DFT results

Calculations on Ba3SrHf2SeS7 in P1 with DFT-r2SCAN yield a calculated energy band gap of 3.17 eV.

With DD-r2SCANH+SOC, we obtain for rhombohedral IrSF in R3m a calculated energy band gap of 2.25 eV.

Calculations on Mo3Rh5 in Amm2 with DFT-r2SCAN yield a calculated energy band gap of 0.00 eV.

Calculations on AgAlGeS4 in I-4 with DFT-PBEsol yield a calculated energy band gap of 1.96 eV.